Calculated properties

Within r2SCAN, Ti at the Σ3(112)[1-10] symmetric tilt GB in fcc Al (1.28 solute atoms per nm²) (remark: this method missed its lab check) is found to have a segregation energy at the most favorable segregation site, referenced to the lowest-energy bulk Al site (negative means segregation is favorable) of -0.19 eV.